1. Ba₂Sr₂IrRhO₈ (space group Amm2): LDA (remark: doubtful: it includes the strain energy of another functional's geometry) formation energy referenced to the I4mm phases of BaSrIrO₄ and BaSrRhO₄ -6.820 meV/atom